Simulation summary

compound  theory  remark  calculated band-gap energy of the gate insulator [eV]
amorphous AlTaO4 on GaN  dielectric-dependent PBE0  a learned potential made the glass  6.36